Task: estimate the DD-PBE0 on HSE06 geometries result for a sulfur atom occupying an oxygen lattice site neighboring a sulfur atom occupying an oxygen lattice site in alpha-quartz silicon(IV) oxide (charge +1, spin 1/2, about C2 symmetry, nucleus: S with 2 Si at 2.13 to 2.15 Å, part of the defect and with the most spin, mean of 2 alike).
Answer: CQ(³³S) 15.8 MHz and Voronoi spin population of the atom 0.450 electrons